HSE06 predicts that a neutral vacancy on the phosphorus sublattice (site 1 of 3) in monoclinic TaNb7As3P5 (C2) (32-atom simulation cell, with respect to the elemental phases) (remark: doubtful: it includes the strain energy of another functional's geometry) has a formation enthalpy of 4.91 eV.
HSE06 predicts that a neutral vacancy on the silicon sublattice in hexagonal Y3Rh9Sn3Si2 (P-62m) (34-atom simulation cell, with respect to the elemental phases) (remark: doubtful: it includes the strain energy of another functional's geometry) has a formation enthalpy of 3.64 eV.
LDA gives a neutral vacancy on the sulfur sublattice (next to 1 Mo and 2 W) in monoclinic WMo3S2Se6 (Pm) (24-atom simulation cell, with respect to the elemental phases) (remark: doubtful: it includes the strain energy of another functional's geometry) a formation enthalpy of 4.19 eV.
rev-vdW-DF2 gives a neutral vacancy on the hafnium sublattice in tetragonal Hf2RuGe2 (P4/mbm) (30-atom simulation cell, with respect to the elemental phases) (remark: doubtful: it includes the strain energy of another functional's geometry) a formation enthalpy of 2.59 eV.
PBEsol predicts that a neutral Co vacancy in Na5Co2S4Br (I4mm) (36-atom cell, from the pure elements) has a formation enthalpy of 0.81 eV.
SevenNet-0 (machine-learned potential) gives a neutral vacancy on the yttrium sublattice (next to 1 Bi and 5 Te) in tetragonal Y4BiTe3 (I4/mmm) (40-atom simulation cell, with respect to the elemental phases) a formation enthalpy of 0.23 eV.
PBEsol predicts that a neutral vacancy on the copper sublattice (site 3 of 4) in orthorhombic ordered Hf0.5Zr0.5Cu3 (Pmm2) (32-atom simulation cell, with respect to the elemental phases) has a formation enthalpy of 0.98 eV.
PBEsol predicts that neutral molybdenum on the tungsten site (site 2 of 4) in monoclinic W4MoS7Se3 (Cm) (30-atom simulation cell, with respect to the elemental phases) (remark: doubtful: it includes the strain energy of another functional's geometry) has a formation enthalpy of -0.23 eV.